Within rVV10, a neutral selenium vacancy defect (next to 3 Pt) in TiPtSe4 (P-3m1) (24-atom cell, μi = μi(pure element)) (remark: doubtful: it includes the strain energy of another functional's geometry) is found to have a defect formation energy of 1.40 eV. A neutral germanium vacancy defect in TiGeO4 (Cmmm) (24-atom cell, μi = μi(pure element)) was studied in DFT-PBE, where its defect formation energy equals 10.12 eV. A neutral bismuth vacancy defect in bismuth tellurium iodide (P3m1) (27-atom cell, μi = μi(pure element)) was studied in PBE+D3 (remark: doubtful: it includes the strain energy of another functional's geometry), where its defect formation energy equals 3.31 eV. A neutral oxygen self-interstitial in rutile tin(IV) oxide (P42/mnm) (24-atom simulation cell, O-rich chemical potentials) was studied in SevenNet-0 (machine-learned potential), where its defect formation energy equals 2.33 eV. A neutral cadmium-on-zinc antisite defect in Cd2HgZnTe4 (P3m1) (32-atom cell, μi = μi(pure element)) was studied in DFT (LDA) (remark: doubtful: it includes the strain energy of another functional's geometry), where its defect formation energy equals -0.20 eV. A neutral antimony vacancy defect (5-fold site) in CuHf2Sb3 (P-4m2) (24-atom cell, μi = μi(pure element)) was studied in DFT-PBE, where its defect formation energy equals 2.64 eV. Within PET-OMat-S (machine-learned potential), a neutral nitrogen vacancy defect in HfNbCN (R3m) (28-atom cell, μi = μi(pure element)) is found to have a defect formation energy of 2.09 eV. A neutral gold vacancy defect in delta-AuSn (32-atom simulation cell, Au-rich chemical potentials) was studied in DFT-PBE, where its defect formation energy equals 0.63 eV.